| Formula | Space group | Case | Method | Remark | Result |
|---|---|---|---|---|---|
| monoclinic S1 Se1 Ta1 | P21/m | - | rev-vdW-DF2 | - | average DOS within approximately ±0.2 eV of the Fermi level 0.475 states/eV per atom |
| dhcp Pd | - | (10-10) surface, 7.1 Å thick layer | rSCAN | - | average DOS within approximately ±0.2 eV of the Fermi level 2.162 states/eV per atom |
| tetragonal Ge2 Mn2 Th1 | I4/mmm | (100) surface, 6.0 Å thick layer | PBEsol | - | average DOS within approximately ±0.2 eV of the Fermi level 0.965 states/eV per atom; degree of spin polarisation around EF -13.19 %; largest local magnetic moment (spin contribution) 2.578 μB |
| FeB-type ZrSi | - | (010) surface, 7.6 Å thick layer | r2SCAN | - | average DOS within approximately ±0.2 eV of the Fermi level 0.417 states/eV per atom |
| trigonal C2 Pb3 Si1 | P3m1 | nanosheet, 2-layer slab | rev-vdW-DF2 | - | average DOS within approximately ±0.2 eV of the Fermi level 0.299 states/eV per atom |
| tetragonal Al4 Cu1 Ru1 | P4/mmm | (101) surface, 13.4 Å thick layer | PBE | doubtful | average DOS within approximately ±0.2 eV of the Fermi level 0.466 states/eV per atom |
| MnFe2Si | Fm-3m | (110) surface, 5.8 Å film | LDA | - | average DOS within approximately ±0.2 eV of the Fermi level 1.144 states/eV per atom; degree of spin polarisation around EF 38.21 %; largest local magnetic moment (spin contribution) 2.157 μB |
| monoclinic Cu2 Pd1 Sn1 | P21/m | (010) surface, 6.6 Å thick layer | PBEsol | - | average DOS within approximately ±0.2 eV of the Fermi level 0.465 states/eV per atom |
| orthorhombic Mo1 Nb1 W1 | Fmm2 | (010) surface, 9.0 Å thick layer | PBEsol | - | average DOS within approximately ±0.2 eV of the Fermi level 0.753 states/eV per atom |
| corundum-type Ti2O3 | R-3c | - | LDA | doubtful | average DOS within approximately ±0.2 eV of the Fermi level 0.416 states/eV per atom |
| V2AlC MAX phase | P63/mmc | (11-20) surface, 7.2 Å film | SCAN | - | average DOS within approximately ±0.2 eV of the Fermi level 0.616 states/eV per atom |
| AuAgSn2 | P-3m1 | (10-10) surface, 11.2 Å film | LDA | - | average DOS within approximately ±0.2 eV of the Fermi level 0.495 states/eV per atom |
| hexagonal As1 Cu1 Na1 | P63/mmc | (11-20) surface, 6.1 Å thick layer | PBE | - | average DOS within approximately ±0.2 eV of the Fermi level 1.207 states/eV per atom |
| tetragonal Ge1 Si1 W1 | I4mm | - | PBEsol | - | average DOS within approximately ±0.2 eV of the Fermi level 0.158 states/eV per atom; mean Fermi speed 5.014 10⁵ m/s; Hill shear modulus 167.4 GPa; Young's modulus (Voigt–Reuss–Hill average) 397.7 GPa; C11 385.4 GPa; C12 137.1 GPa |
| VWN2 | Imm2 | - | r²SCAN+SOC | - | average DOS within approximately ±0.2 eV of the Fermi level 0.496 states/eV per atom; mean Fermi speed 3.936 10⁵ m/s |
| cubic Cr | Im-3m | - | r2SCAN | - | average DOS within approximately ±0.2 eV of the Fermi level 0.610 states/eV per atom; mean Fermi speed 5.758 10⁵ m/s |